## ScAg$_2$Zn in P4mm, neutral Sc$_{\mathrm{Zn}}$, relative to the pure elements, supercell of 32 atoms
optPBE-vdW results
remark: doubtful: it includes the strain energy of another functional's geometry
formation enthalpy: 0.45 eV

## MnRh$_2$TeO$_8$ in P2/m, neutral V$_{\mathrm{Rh}}$, relative to the pure elements, supercell of 24 atoms
HSE06 results
remark: doubtful: it includes the strain energy of another functional's geometry
formation enthalpy: 5.50 eV